Compound  Case  Functional  Remark  Lower limit of log10 r_uptake(Cu(111)) − log10 r_uptake(SiO2) at 250 °C  Lower limit of log10 r_uptake(Cu(111)) − log10 r_uptake(SiO2) at 350 °C  Upper bound of log_10(r_Cu(111)/r_SiO2), r = uptake rate, at 250 °C  Upper bound of log_10(r_Cu(111)/r_SiO2), r = uptake rate, at 350 °C
bare copper(111) versus amorphous SiO2, OH coverage 4.1 nm⁻²  initial uptake of HfCl4 after the inhibitor butyl(dimethylamino)dimethylsilane (100 Pa; a layer with a one-molecule gap in each cell wherever it stays), 10 Pa precursor partial pressure  transition-state theory on r2SCAN+rVV10 (no better than guessing on published processes)  this method missed its lab check on sticking probabilities; first steps on ideal surfaces, not a film's selectivity; one patch of a glass that a learned potential made; the limits are for a further step that takes 1 s or no time; the slab has a lower form; this approach missed its lab check on selectivity; uptake on Cu(111) is rough; uptake on SiO2 may be too high  -1.5  -5.5  1.2  1.7